Calculated properties

Calculations on indium selenide (InSe) [Pnnm] with PET-OMAD-S (machine-learned potential) yield a K_0 of 30 GPa. Experiment gives InSe (phase not stated) a bulk modulus of 24 GPa. With MACE-MPA-0+D3(BJ) (machine-learned potential), we obtain for YAlPAs [R3m] a ΔE_f of -0.65 eV/atom. Calculations on zinc-blende ZnO (+4.5% uniaxial strain along [001], other dimensions held) with PBEsol yield a calculated E_g^dir of 0.518 eV. Measurements on unstrained ZnO (zinc blende, F-43m) find a band gap of 3.27 eV. Calculations on potassium rubidium fluoride (KRb₂F₃) [I4/mmm] with PBEsol yield a CBM effective mass of 0.64 mₑ.